DFT results

We ran DFT (PBEsol) on CdPtRh2O6 (cadmium platinum rhodium oxide) in Cmmm and found that its density of states within about 0.4 eV of the Fermi level is 0.626 states/eV per atom. We ran r2SCAN+SOC on the (0001) surface plane of Pt-Pd compound Pt3Pd in P63/mmc (9.3 Å thick film) and found that its work function is 5.59 eV. When a neutral In vacancy in Mg-Rh-In compound MgRh2In in P4/mmm (relative to the pure elements, supercell of 32 atoms) is calculated with HSE06 hybrid DFT (remark: doubtful: it includes the strain energy of another functional's geometry), the defect formation energy is 4.56 eV. When the (001) B19′ NiTi surface (4.6 Å thick film) is calculated with PET-OMat-S (machine-learned potential), the surface energy is 1.65 J/m2. We ran PBEsol+DMFT on the (110) surface plane of Ru-Cu-Al compound RuCuAl3 in I4mm (4.4 Å thick film) and found that its largest lasting moment of a d shell in the paramagnet is 0.115 μB, its largest instantaneous moment of a d shell is 1.421 μB and its mass enhancement of the quasiparticles is 1.102. When the Sr-Au-Zn-Sn compound Sr2AuZn4Sn3 in P-4m2 is calculated with r2SCAN meta-GGA, the density of states within about 0.4 eV of the Fermi level is 0.319 states/eV per atom. We ran r2SCAN meta-GGA on ZrNbNi2Ge4 in P4mm and found that its density of states within about 0.4 eV of the Fermi level is 0.447 states/eV per atom, its spin polarisation near the Fermi level is -15.65 % and its largest spin moment on one atom is 0.497 μB. We ran r2SCAN-L on neutral Al on the Ca site in Ca-Ag-Al compound CaAgAl6 in P4/mmm (32 atoms/cell) and found that its density of states within about 0.4 eV of the Fermi level is 0.277 states/eV per atom. We ran DFT-LDA on the Lu-Ni-Ga compound Lu2NiGa in P4/mmm and found that its theoretical band gap is 0.00 eV. When ZrTiNi2InSb in Fdd2 is calculated with HSE06 hybrid DFT, the hole mass (harmonic mean over directions) is 0.714 m_e and the energy of mixing from Ti2Ni2InSb and Zr2Ni2InSb in the I-42d structure is 16.48 meV/atom. We ran optPBE-vdW on As on the O site in delafossite ScCuO2 in R-3m (12.5% As-doped) and found that its net spin moment of the cell is 0.966 μB and its largest spin moment on one atom is 0.181 μB. When Ta on the Sc site (3-fold site) in Sc4P3Te in P63/mmc (12.5% Ta-doped) is calculated with r2SCAN meta-GGA, the lattice constant a is 3.809 Å, the lattice constant c is 25.25 Å, the mean distance from the doped site to its 3 nearest neighbours is 2.499 Å and the change in volume per atom is -2.178 %. When neutral Zr on the Hf site (site 1 of 2) in Hf4Zr3C7 (hafnium zirconium carbide) in R-3m (relative to the pure elements, supercell of 42 atoms) is calculated with r2SCAN meta-GGA, the defect formation energy is 0.16 eV. We ran HSEsol on Pb on the Al site in Hf-Pd-Ag-Al compound HfPdAgAl in F-43m (1 out of 8) and found that its density of states within about 0.4 eV of the Fermi level is 0.276 states/eV per atom. When a neutral In self-interstitial in La-Ag-In compound LaAgIn5 in P4/mmm (28 atoms/cell) is calculated with HSE06 hybrid DFT, the density of states within about 0.4 eV of the Fermi level is 0.377 states/eV per atom. We ran DFT (PBEsol) on the (10-10) surface of Fe6Ge2P in P-62m (16.4 Å film) and found that its density of states within about 0.2 eV of the Fermi level is 0.798 states/eV per atom, its spin polarisation near the Fermi level is -63.45 % and its largest spin moment on one atom is 2.471 μB.